Calculated properties

Si0.5Ge0.5(100)-(2×1), with one H on each dimer atom, reaction Si-H* + InMe3 → Si-InMe2* + CH4 (ligand exchange on a hydrogen-ended surface), 1.22 nm² cell; r2SCAN+rVV10 (remark: not checked against measurements; one random arrangement of the alloy); reactant adsorption energy (negative if bound): -0.53 eV; net reaction energy including product desorption, from separated reactants to separated products: -1.26 eV; reaction energy from separated reactants to adsorbed products, before desorption: -1.43 eV; desorption energy E_des (gaseous product): 0.17 eV
reaction HCOOH* → HCO* + OH* on Rh(111) precovered with 2.5 Me-amd per nm², 1.57 nm² cell, Me-amd: N,N'-dimethylacetamidinate; harmonic transition-state theory on RPBE//rev-vdW-DF2 (remark: the barrier may be too high, as the path starts above the reactants' lowest state; any barrier to entering the layer is left out); log10(reaction probability per collision from the gas) at 300 °C, site blocking by the layer ignored: -12.9
a free-standing (-111) film of 6 cation layers cut from monoclinic (P21/c) ZrO2, bare, doped with 2 Ga for Zr and 1 O vacancy per 44 Å² cell, dopants in the outermost cation layer; one-shot HSE06 on r2SCAN+rVV10 orbitals and geometries (remark: the same calculation in r2SCAN+rVV10 missed its lab check); segregation energy of gallium relative to the middle of the film, negative if favourable: -0.704 eV per Ga
V_In near the HfO2/In-terminated InAs(001) interface, 6.7 Å into the InAs from interface 2, the lower cation-terminated (001) face of InAs against HfO2, at a site bonded to 4 As; HISS (remark: one site in one model; one charge is only metastable; the defect moves or rebonds away from this site; the same calculation in HSE06 missed its lab check); thermodynamic charge transition level ε(+3/+2) referenced to the InAs valence band maximum: 0.72 eV; thermodynamic charge transition level ε(+2/+1) referenced to the InAs valence band maximum: -0.04 eV; thermodynamic charge transition level ε(+1/0) referenced to the InAs valence band maximum: 1.04 eV; thermodynamic charge transition level ε(+1/-3) referenced to the InAs valence band maximum: 0.72 eV
layered hexagonal GaN co-doped with 12.5 cat% Sr and 12.5 cat% Ge, held flat, σ = 0, single SQS configuration, Ga36Sr6Ge6N48; r2SCAN+rVV10; average AIM (Bader) charge of Ga: 1.65 e; average AIM (Bader) charge of Ge: 2.04 e; average AIM (Bader) charge of Sr: 1.44 e; average AIM (Bader) charge of N: -1.67 e
surface reaction NH2* + O* ⟶ NH* + OH* over a ZrSi2(021) slab with Si termination, in the c < a < b axis setting; r2SCAN+rVV10//rev-vdW-DF2 (remark: not checked against measurements); Δ_rE for separately adsorbed species: 0.52 eV
Ru in P6_3/mmc, hexagonal, O_i–S_Ru defect pair, 96-site supercell, pair distance 2.11 Å, no shared host neighbors, O coordinated to 3 Ru; r2SCAN meta-GGA; relaxation volume difference ΔΩ_rel (pair minus sum of isolated defects): -2.2 Å^3; maximum host-atom displacement: 0.21 angstrom; partial charge on oxygen from Bader analysis: -0.91 e; nearest O–Ru separation: 1.92 angstrom; partial charge on sulfur from Bader analysis: -0.35 e; nearest S–Ru separation: 2.22 angstrom
lone Co adatom on two epitaxial Ag monolayers strained to the in-plane lattice of the underlying Mo(110); transition-state theory on RPBE with r2SCAN+rVV10's prefactor (remark: not checked against measurements; a lower site may have been missed; the added element's arrangement is assumed); single-path hopping rate in the second most favorable direction at 25 °C: 1.9e+09 s⁻¹; single-path hopping rate in the second most favorable direction at 100 °C: 8.4e+09 s⁻¹; single-path hopping rate in the second most favorable direction at 250 °C: 4.6e+10 s⁻¹; single-path hopping rate in the second most favorable direction at 400 °C: 1.2e+11 s⁻¹
uncovered (111) face of In2O3 in its bixbyite form, C atom (bonded to 3 H and C) of intact adsorbed EtOH, 0.56 nm⁻² coverage; r2SCAN on r2SCAN+rVV10 geometries; C Bader charge (ground state): 0.03 e; Bader charge on C in the core-hole state, including the charge of the hole: -1.11 e; screening electrons gained by the adsorbate with the core hole (Bader count, which overstates charge transfer): 0.12
monoclinic HfO2, sulfur–silicon complex (S(O)–Si(Hf)), charge -1, spin 1/2, on the O site with 4 Hf at a mean 2.20 Å, about C1 symmetry, nucleus: O with 3 Hf at 2.08 to 2.15 Å, 2.72 Å from the atom with the most spin; HSE06 hybrid DFT (remark: this charge is never the stable one); N_p↑ − N_p↓ in the atom's PAW sphere: 0.013 electrons
Q³ α-cristobalite SiO2(101) surface (4.9 SiOH nm⁻²), band of the symmetric Mo-O stretch of OH bonded to Mo (mixed with the motion of the slab's own bonds; one mode per cell) at the reacting site after the step O-MoCl3(OH)* + H2O → O-MoCl2(OH)2* + HCl (earlier: MoCl5 binds at O-H and loses Cl as HCl, then H2O replaces the grafted group's Cl with OH, releasing HCl), 1.6 nm² per periodic cell; r2SCAN+rVV10 (remark: not checked against measurements; the product may have lower forms; less sure, as it couples to atoms that were held); out-of-plane IR intensity per cell: 1.9 km/mol
polar orthorhombic (Pca21) HfO2 with Ti on 12.5% of the cation sites, clamped to the polar phase's (001) plane at +2% biaxial strain, in its own lowest orientation, one quasi-random Hf28Ti4O64 cell; r2SCAN meta-GGA (remark: not checked against measurements); pseudocubic short-axis length: 4.962 angstrom; middle pseudocubic lattice parameter: 5.090 angstrom; largest of the three pseudocubic cell lengths: 5.343 angstrom
rutile (O2Ti), rhenium-on-titanium substitution, spin state with total moment 0 μB for defect charge +3 and 1 μB for defect charge +2; HISS (remark: depends on the cell's size; such barriers missed their lab check, and real ones can be far lower); ΔE_b for e⁻ capture (Marcus), initial charge state +3: 0.22 eV
amorphous In-Zn mixed oxide with a molar In-to-Zn ratio of 1:3, O atom (bonded to 1 In and 3 Zn; 3.54 Å from the defect) at interstitial H (charge +1; as a hydroxyl; nearest metals Zn at 2.3 Å, In at 2.5 Å, In at 2.5 Å, In at 2.7 Å and In at 2.8 Å); HSE06 on r2SCAN geometries (remark: such values missed their lab check; a learned potential made the glass); ¹⁷O quadrupolar coupling constant C_Q: -2.19 MHz
γ-InSe (R3m) with Br on 3.12% of the Se sites (5.3×10²⁰ cm⁻³), bulk layered crystal, periodic array of neutral dopants, site beside 3 In (in its layer's upper half, along z), at the undoped r2SCAN+rVV10 lattice, site symmetry 3m, no spin-orbit coupling; TASK on r2SCAN+rVV10 geometries (remark: the same calculation in HSE06 missed its lab check; another form is close in energy, and other methods may prefer it); calculated change in the gap between the host-like VBM and CBM on doping: -0.030 eV
Sn(NMe2)4 adsorbed on bare Cu(100), molecular adsorption, coverage 0.99 nm⁻²; r2SCAN+rVV10 (remark: this method missed its lab check; partly dissociated, with a bond stretched by over 18%; at best metastable, as a reacted form is lower in r2SCAN+rVV10); E_ad (negative values indicate attraction to the surface): -2.88 eV
H-terminated Ge(110) surface, one H atop each top Ge atom, after Cl substitution of 6.6 H nm⁻², 1.36 nm² slab cell; r2SCAN+rVV10 (remark: from a provisional projection); mean ICOHP per Cl-Ge bond, added Cl with 1 Ge neighbors: -6.36 eV; avg. Cl-Ge bond order from ICOBI, added Cl on 1 Ge: 0.89
protonolysis reaction GeH(OH)3(g) + H2O(g) → Ge(OH)4(g) + H2(g); PW6B95-D3(BJ)//ωB97X-D3(BJ); heat of reaction ΔH at 298 K: -35.8 kJ/mol
O4SnZn2 in P4_122, tetragonal, rhenium-on-zinc substitution, 4a site, 6-fold coordinated by O, average neighbour distance 2.13 Å, with elemental reservoirs; r2SCAN with HSE06 band edges (remark: not checked against measurements); formation energy with the Fermi level at midgap: 0.05 eV; stable charge state q at midgap E_F: 2 e
CaMgSi2O6 glass, reaction Si-O + HF → Si-F + H-O of one molecule with one Si-O bond, 1.62 Å Si–O bond, the one site taken for a low TS, attacked Si neighbours 4 O, leaving O neighbours 1 Si and 2 Mg, 110° and 120° to the bond, FS; r2SCAN+rVV10 (remark: a learned potential made the glass; other bonds change too; the attacked bond doesn't fully break); q_Bader(attacked Si): 3.25 e; leaving O Bader charge: -1.51 e; partial charge (Bader) on the molecule's F: -0.86 e; q_Bader(transferred H): 0.68 e
hydroxylated monoclinic ZrO2(001), with 7.5 bridging OH per nm², band of the bend of OH bonded to Mo and two Zr (mixed with the bend of OH bonded to two Zr; the higher in wavenumber of 2 such; one mode per cell) at the reacting site after the step O-H* + MoO2Cl2 → O-MoO2Cl* + HCl, 1.1 nm² cell; DFT (PBEsol) (remark: not checked against measurements; the product may have lower forms; rough, from few k-points); in-plane infrared intensity I_x + I_y per cell: 74 km/mol
N2OSi2 in Cmc2_1, orthorhombic, bismuth-on-silicon substitution, charge 0, spin 1/2, about C1 symmetry, nucleus: Si with 1 O at 1.61 Å and 3 N at 1.68 to 1.75 Å, 4.83 Å from the atom with the most spin; HSE06 hybrid DFT (remark: the isotropic part lacks core polarization); ²⁹Si isotropic hyperfine coupling constant: 7.04 MHz; b(²⁹Si) (A∥ = a + 2b): -1.31 MHz
Al(N(CH3)3)* decomposition to Al* and N(CH3)3* on aluminum-terminated Ni2Al3(10-11); rev-vdW-DF2 (remark: this method puts whole depositions too far uphill); Δ_rE for separately adsorbed species: -0.09 eV
the gas-phase oxidative addition RhCl3 + Si2H6 → Rh(SiH3)2Cl3; r2SCAN-D4//ωB97X-D3(BJ) (remark: the same calculation in ωB97M-V missed its lab check on activation energies; a ground state's spin is unsure; one step's saddle wasn't found in DFT); enthalpy change from the isolated reactants to the transition state of step 2 of 2 on the S = 1 surface at 298 K: -120.0 kJ/mol
N dangling bond bonded to two Si, close to the interface of Si3N4 on (001) Si, 3.0 Å into the amorphous Si3N4 from interface 1, total charge 0, reaction: N-H + H′2 → N-H′ + HH′; r2SCAN + transition-state theory with a kT/h prefactor (remark: one path at one site in one model; not checked against measurements); lg(k_f/s⁻¹), ZPE-corrected, at 125 °C: -12.3; lg(k_f/s⁻¹), ZPE-corrected, at 400 °C: -1.8
nitrogen on the oxygen site near the interface of a-Al2O3 on a-InGa3Zn2O8, at a depth of 0.2 Å in amorphous InGa3Zn2O8 from interface 1, with 1 Al, 1 Ga and 1 Zn nearest neighbors; r2SCAN meta-GGA (remark: one site in one model; a nearby site is lower; a lower state of another sort isn't counted; includes a wider rearrangement of the stack; not converged with the cell's size; the same calculation in HSE06 missed its lab check); effective U for charge state +3: 0.47 eV; effective U for charge state +2: 0.48 eV
GeSe2 glass, reaction Ge-Se + HBr → Ge-Br + H-Se of one molecule with one Ge-Se bond, attack on the Ge of an GeSe4 unit at one 2.39 Å bond chosen for a low saddle point, leaving Se shared by 2 Ge with a bridging angle of 103°; transition-state theory on r2SCAN+rVV10 (remark: not checked against measurements; a learned potential made the glass; the highest of 3 saddles; a higher saddle may lie on the way; counted from a lower form of the glass; no tunnelling or back reaction); log₁₀ k_eff (effective rate per bond in s⁻¹, equilibrium with 1 bar gas, 400 °C): 4.2; log₁₀ k_eff (effective rate per bond in s⁻¹, equilibrium with 1 bar gas, 900 °C): 5.0
rhombohedral MoS2, iodine-on-sulfur substitution, lattice site of multiplicity 3 and Wyckoff letter a, bonded to 3 Mo, bond lengths averaging 2.40 Å; DD-RSH-CAM (remark: this method missed its lab check on levels); ZPL energy for hole capture by the 0 charge state: 0.91 eV; Franck-Condon shift d_FC for capture of a hole by a center of charge 0: 0.10 eV; mean energy of the phonons coupled to hole capture by a centre of charge 0: 30 meV; lower bound on the Huang–Rhys factor S for hole capture in charge state 0: 3.4; crossing-point barrier for nonradiative multiphonon hole capture by the center in charge state 0: 1.57 eV; photoluminescence peak energy for radiative recombination of a valence-band hole with the defect in charge state 0: 0.80 eV
adsorbate-free, SrO-terminated (001) slab of tetragonal SrTiO3, etch step CF3I(g) → CF3 (on 1 O and 2 Sr) + I (on 2 Sr), with the surface's Ti-O, Sr-O and Sr-O parted (CF3I breaking its C-I bond), 1.21 nm² slab cell; transition-state theory on rev-vdW-DF2//r2SCAN+rVV10 (remark: not checked against measurements); log10 of the gas-surface reaction rate per open site in s⁻¹ at 1 Torr and 250 °C, gas phase as the initial state: -6.0; log10 of the gas-surface reaction rate per open site in s⁻¹ at 1 Torr and 600 °C, gas phase as the initial state: -2.7; log10(k/s⁻¹) from the adsorbed state at 25 °C: -14.5; log10(k/s⁻¹) from the adsorbed state at 250 °C: -2.8; log10(k/s⁻¹) from the adsorbed state at 600 °C: 3.5
amorphous In-Ga-Zn-O (In:Ga:Zn = 3:2:1), In atom (bonded to 6 O; to 5 O without the defect; 3.97 Å from the defect) at an O vacancy (charge 0; the missing O was bonded to 1 In and 2 Ga; nearest metals Ga at 1.5 Å, Ga at 1.7 Å, In at 2.7 Å, Ga at 3.3 Å and Zn at 3.6 Å); r2SCAN meta-GGA (remark: not checked against measurements; a learned potential made the glass; with the core hole its sign may differ); ΔE_B(In 1s, initial state) with respect to the pristine-film In average: -0.21 eV; initial-state contribution to the In 1s binding energy shift, referenced to the same atom with no defect present: -0.09 eV
H_i in low-density a-InGaZnO4 (ρ = 5.24 g/cm³), realization no. 5 of the 168-atom cell; HISS + transition-state theory with r2SCAN prefactors (remark: a learned potential made the glass; the activation energy is too high, to judge by measurements); log10 of the defect diffusion coefficient in cm²/s for charge state +1 at 100 °C: -17.3; log10 of the defect diffusion coefficient in cm²/s for charge state +1 at 200 °C: -13.8; log10 of the defect diffusion coefficient in cm²/s for charge state +1 at 300 °C: -11.6; log10 of the defect diffusion coefficient in cm²/s for charge state +1 at 400 °C: -10.1
amorphous Ga-Zn mixed oxide with a molar Ga-to-Zn ratio of 1:2, O atom (bonded to 1 Ga and 3 Zn at 1.88 to 2.04 Å), non-defective cell, melt-quench realization 4; LAK on r2SCAN geometries (remark: such values missed their lab check; a learned potential made the glass); ¹⁷O quadrupolar coupling constant C_Q: -3.34 MHz